Relaxed structures from a DFT study of atomic H adsorbed on Al/Rh-terminated RhAl(110) precovered with 11.9 H per nm²

They can include metastable forms and reference structures, such as a clean host or a free molecule. Learned potentials proposed many of the starting structures, and made any amorphous part.

A slab (Al32H13Rh32), relaxed in rev-vdW-DF2 with the first 32 atoms held:
77
Lattice="10.3569 0 0 -3.4523 9.7646 0 0 0 20" pbc="T T F"
Rh 0.863 1.221 6
Al 3.452 1.221 6
Rh 6.042 1.221 6
Al 8.631 1.221 6
Al 0 3.662 6
Rh 2.589 3.662 6
Al 5.178 3.662 6
Rh 7.768 3.662 6
Rh -0.863 6.103 6
Al 1.726 6.103 6
Rh 4.315 6.103 6
Al 6.905 6.103 6
Al -1.726 8.544 6
Rh 0.863 8.544 6
Al 3.452 8.544 6
Rh 6.042 8.544 6
Al 0 0 8.114
Rh 2.589 0 8.114
Al 5.178 0 8.114
Rh 7.768 0 8.114
Rh -0.863 2.441 8.114
Al 1.726 2.441 8.114
Rh 4.315 2.441 8.114
Al 6.905 2.441 8.114
Al -1.726 4.882 8.114
Rh 0.863 4.882 8.114
Al 3.452 4.882 8.114
Rh 6.042 4.882 8.114
Rh -2.589 7.324 8.114
Al 0 7.324 8.114
Rh 2.589 7.324 8.114
Al 5.179 7.324 8.114
Rh 0.869 1.218 10.236
Al 3.448 1.201 10.217
Al 8.643 1.236 10.225
Rh 2.625 3.639 10.21
Al 5.18 3.646 10.226
Al 0.021 3.683 10.216
Rh 7.773 3.661 10.243
Rh -0.86 6.1 10.197
Al 1.742 6.119 10.216
Rh 4.327 6.091 10.236
Al 6.897 6.091 10.218
Al -1.741 8.52 10.21
Al 3.454 8.547 10.228
Rh 0.834 8.557 10.211
Rh 6.014 8.564 10.205
Rh 6.047 1.21 10.253
Rh 7.751 7.233 12.25
Rh 7.842 0.048 12.346
Rh 4.267 2.373 12.332
Rh -0.796 2.516 12.325
Al 1.734 2.463 12.335
Rh 6.002 4.816 12.348
Rh 0.912 4.981 12.254
Rh 2.661 7.378 12.272
Al -3.435 9.733 12.34
Rh -0.901 9.681 12.32
Al 6.921 2.438 12.361
Al -1.685 4.918 12.397
Al 3.432 4.894 12.391
Al 0.005 7.292 12.388
Al 5.211 7.324 12.396
Al 1.732 9.719 12.377
H 1.564 0.327 13.564
H 7.107 0.829 13.588
H 4.994 1.601 13.582
H 0.2 2.127 13.569
H 3.313 2.87 13.573
H 8.829 3.262 13.581
H 6.709 4.066 13.613
H 1.884 4.891 13.613
H 5.073 5.383 13.579
H 6.882 7.528 13.627
H 2.096 8.171 13.616
H -0.147 8.961 13.578
H 5.315 9.314 13.597

A slab (Al32H13Rh32), relaxed in rev-vdW-DF2 with the first 32 atoms held:
77
Lattice="10.3569 0 0 -3.4523 9.7646 0 0 0 20" pbc="T T F"
Rh 0.863 1.221 6
Al 3.452 1.221 6
Rh 6.042 1.221 6
Al 8.631 1.221 6
Al 0 3.662 6
Rh 2.589 3.662 6
Al 5.178 3.662 6
Rh 7.768 3.662 6
Rh -0.863 6.103 6
Al 1.726 6.103 6
Rh 4.315 6.103 6
Al 6.905 6.103 6
Al -1.726 8.544 6
Rh 0.863 8.544 6
Al 3.452 8.544 6
Rh 6.042 8.544 6
Al 0 0 8.114
Rh 2.589 0 8.114
Al 5.178 0 8.114
Rh 7.768 0 8.114
Rh -0.863 2.441 8.114
Al 1.726 2.441 8.114
Rh 4.315 2.441 8.114
Al 6.905 2.441 8.114
Al -1.726 4.882 8.114
Rh 0.863 4.882 8.114
Al 3.452 4.882 8.114
Rh 6.042 4.882 8.114
Rh -2.589 7.324 8.114
Al 0 7.324 8.114
Rh 2.589 7.324 8.114
Al 5.179 7.324 8.114
Rh 0.856 1.23 10.173
Al 3.439 1.212 10.211
Rh 6.034 1.218 10.245
Al 8.631 1.234 10.217
Rh 2.599 3.647 10.214
Al 0.007 3.68 10.216
Al 5.176 3.65 10.213
Rh 7.757 3.674 10.224
Rh -0.864 6.116 10.24
Al 1.729 6.107 10.225
Rh 4.328 6.093 10.213
Al 6.9 6.102 10.224
Al -1.746 8.548 10.215
Rh 0.86 8.541 10.218
Al 3.446 8.544 10.238
Rh 6.03 8.55 10.251
Rh -0.856 2.498 12.247
Rh 7.78 0.061 12.341
Rh 4.269 2.408 12.321
Rh 0.865 4.916 12.329
Al 3.445 4.875 12.306
Rh 6.01 4.852 12.336
Rh 7.732 7.293 12.342
Rh 2.588 7.359 12.337
Rh -0.91 9.753 12.257
Al 0.017 0.05 12.369
Al 1.683 2.453 12.389
Al 6.91 2.458 12.364
Al -1.718 4.877 12.396
Al 5.14 7.326 12.384
Al -0.055 7.394 12.366
Al 1.683 9.746 12.4
H 1.257 6.41 13.293
H 7.059 0.796 13.603
H 5.001 1.688 13.588
H -0.061 2.06 13.624
H 3.374 2.947 13.573
H 6.837 4.178 13.585
H 5.098 5.362 13.59
H -1.748 6.679 13.585
H 6.803 7.75 13.603
H 5.293 9.372 13.58
H 1.758 0.357 13.658
H 1.465 4.17 13.653
H 3.546 7.157 13.667

A slab (Al32H13Rh32), relaxed in rev-vdW-DF2 with the first 32 atoms held:
77
Lattice="10.3569 0 0 -3.4523 9.7646 0 0 0 20" pbc="T T F"
Rh 0.863 1.221 6
Al 3.452 1.221 6
Rh 6.042 1.221 6
Al 8.631 1.221 6
Al 0 3.662 6
Rh 2.589 3.662 6
Al 5.178 3.662 6
Rh 7.768 3.662 6
Rh -0.863 6.103 6
Al 1.726 6.103 6
Rh 4.315 6.103 6
Al 6.905 6.103 6
Al -1.726 8.544 6
Rh 0.863 8.544 6
Al 3.452 8.544 6
Rh 6.042 8.544 6
Al 0 0 8.114
Rh 2.589 0 8.114
Al 5.178 0 8.114
Rh 7.768 0 8.114
Rh -0.863 2.441 8.114
Al 1.726 2.441 8.114
Rh 4.315 2.441 8.114
Al 6.905 2.441 8.114
Al -1.726 4.882 8.114
Rh 0.863 4.882 8.114
Al 3.452 4.882 8.114
Rh 6.042 4.882 8.114
Rh -2.589 7.324 8.114
Al 0 7.324 8.114
Rh 2.589 7.324 8.114
Al 5.179 7.324 8.114
Rh 0.888 1.198 10.209
Al 3.442 1.21 10.226
Rh 6.041 1.228 10.243
Al 8.643 1.247 10.219
Al 0.005 3.668 10.221
Al 5.165 3.658 10.23
Rh 7.764 3.671 10.211
Rh -0.836 6.081 10.209
Al 1.731 6.116 10.22
Rh 4.284 6.126 10.207
Al 6.89 6.085 10.212
Al -1.742 8.517 10.212
Rh 0.856 8.547 10.24
Al 3.459 8.565 10.215
Rh 6.028 8.556 10.214
Rh 2.583 3.663 10.255
Rh 7.678 7.255 12.241
Rh 7.824 0.068 12.331
Rh 4.262 2.365 12.344
Rh -0.841 2.533 12.263
Rh 5.997 4.809 12.277
Rh 0.887 4.965 12.34
Al -0.044 7.316 12.339
Rh 2.637 7.391 12.321
Rh -0.936 9.692 12.331
Al 6.89 9.759 12.343
Al 5.177 0 12.351
Al 1.678 2.437 12.378
Al 6.926 2.48 12.402
Al 3.475 4.89 12.379
Al 8.593 4.889 12.429
Al 5.194 7.3 12.364
H 1.537 0.345 13.577
H 7.146 0.828 13.604
H 5.006 1.609 13.592
H 0.079 2.258 13.621
H 3.282 2.793 13.586
H 1.863 4.531 13.584
H 5.101 5.055 13.645
H 0.109 5.687 13.589
H -2.228 6.443 13.62
H 3.565 6.879 13.569
H 1.906 8.16 13.572
H -0.226 8.891 13.575
H 5.319 9.317 13.569

A slab (Al32H13Rh32), relaxed in rev-vdW-DF2 with the first 32 atoms held:
77
Lattice="10.3569 0 0 -3.4523 9.7646 0 0 0 20" pbc="T T F"
Rh 0.863 1.221 6
Al 3.452 1.221 6
Rh 6.042 1.221 6
Al 8.631 1.221 6
Al 0 3.662 6
Rh 2.589 3.662 6
Al 5.178 3.662 6
Rh 7.768 3.662 6
Rh -0.863 6.103 6
Al 1.726 6.103 6
Rh 4.315 6.103 6
Al 6.905 6.103 6
Al -1.726 8.544 6
Rh 0.863 8.544 6
Al 3.452 8.544 6
Rh 6.042 8.544 6
Al 0 0 8.114
Rh 2.589 0 8.114
Al 5.178 0 8.114
Rh 7.768 0 8.114
Rh -0.863 2.441 8.114
Al 1.726 2.441 8.114
Rh 4.315 2.441 8.114
Al 6.905 2.441 8.114
Al -1.726 4.882 8.114
Rh 0.863 4.882 8.114
Al 3.452 4.882 8.114
Rh 6.042 4.882 8.114
Rh -2.589 7.324 8.114
Al 0 7.324 8.114
Rh 2.589 7.324 8.114
Al 5.179 7.324 8.114
Al 3.44 1.212 10.205
Rh 6.068 1.196 10.208
Al 8.629 1.232 10.22
Rh 0.826 1.253 10.208
Al 5.172 3.641 10.208
Al 0.009 3.688 10.218
Rh 2.591 3.66 10.191
Rh 7.765 3.67 10.242
Rh -0.863 6.117 10.242
Al 1.734 6.115 10.223
Rh 4.327 6.09 10.22
Al 6.894 6.1 10.229
Rh 0.859 8.55 10.222
Al 3.445 8.54 10.235
Al -1.748 8.553 10.225
Rh 6.027 8.548 10.257
Rh 4.24 2.396 12.235
Rh 7.765 0.065 12.342
Al 6.854 2.439 12.341
Rh -0.839 2.502 12.322
Al 3.442 4.844 12.322
Rh 5.985 4.833 12.333
Rh 0.897 4.925 12.333
Rh 2.581 7.376 12.333
Rh -0.908 9.746 12.27
Al 0.017 0.023 12.375
Al 5.13 0.02 12.427
Al 1.739 2.457 12.387
Al -1.729 4.893 12.367
Al 5.132 7.321 12.385
Rh 7.728 7.278 12.356
Al -0.05 7.401 12.365
H 1.248 6.418 13.304
H 6.975 0.762 13.595
H 4.726 1.645 13.627
H 0.03 1.885 13.565
H 8.815 3.254 13.59
H 6.721 4.068 13.58
H 1.578 4.222 13.648
H 5.02 5.272 13.577
H -1.779 6.611 13.592
H 3.57 7.165 13.646
H 6.777 7.715 13.611
H 5.28 9.369 13.582
H 1.779 0.306 13.683

A slab (Al32H13Rh32), relaxed in rev-vdW-DF2 with the first 32 atoms held:
77
Lattice="10.3569 0 0 -3.4523 9.7646 0 0 0 20" pbc="T T F"
Rh 0.863 1.221 6
Al 3.452 1.221 6
Rh 6.042 1.221 6
Al 8.631 1.221 6
Al 0 3.662 6
Rh 2.589 3.662 6
Al 5.178 3.662 6
Rh 7.768 3.662 6
Rh -0.863 6.103 6
Al 1.726 6.103 6
Rh 4.315 6.103 6
Al 6.905 6.103 6
Al -1.726 8.544 6
Rh 0.863 8.544 6
Al 3.452 8.544 6
Rh 6.042 8.544 6
Al 0 0 8.114
Rh 2.589 0 8.114
Al 5.178 0 8.114
Rh 7.768 0 8.114
Rh -0.863 2.441 8.114
Al 1.726 2.441 8.114
Rh 4.315 2.441 8.114
Al 6.905 2.441 8.114
Al -1.726 4.882 8.114
Rh 0.863 4.882 8.114
Al 3.452 4.882 8.114
Rh 6.042 4.882 8.114
Rh -2.589 7.324 8.114
Al 0 7.324 8.114
Rh 2.589 7.324 8.114
Al 5.179 7.324 8.114
Rh 0.881 1.201 10.202
Al 3.452 1.22 10.235
Al 8.615 1.226 10.221
Al -0.017 3.645 10.214
Rh 2.581 3.66 10.238
Al 5.179 3.679 10.22
Rh 7.759 3.676 10.205
Rh -0.853 6.09 10.216
Al 1.718 6.089 10.21
Rh 4.283 6.13 10.205
Al 6.908 6.125 10.218
Al -1.718 8.547 10.224
Rh 0.879 8.531 10.22
Al 3.446 8.547 10.223
Rh 6.04 8.556 10.247
Rh 6.03 1.226 10.254
Rh 2.581 0.044 12.327
Rh 9.421 2.439 12.268
Rh 4.331 2.508 12.339
Rh 0.812 4.843 12.317
Al 3.466 4.897 12.344
Rh 6.076 4.941 12.258
Al -0.009 7.316 12.309
Rh 2.558 7.281 12.327
Rh -2.58 7.357 12.332
Rh 4.268 9.726 12.348
Al 5.133 0.003 12.385
Al 10.293 0.09 12.355
Al 1.685 2.428 12.373
Al 6.916 2.491 12.406
Al 8.597 4.891 12.427
Al 5.181 7.305 12.386
H -2.211 8.897 13.287
H 6.777 0.386 13.611
H 5.279 2.07 13.592
H 3.591 3.24 13.592
H 1.559 4.107 13.569
H -0.055 5.388 13.582
H 3.353 6.584 13.581
H 1.617 7.785 13.568
H 5.141 9.076 13.58
H -0.314 1.821 13.667
H 5.515 5.592 13.661
H -2.009 6.616 13.673
H 0.102 9.604 13.65
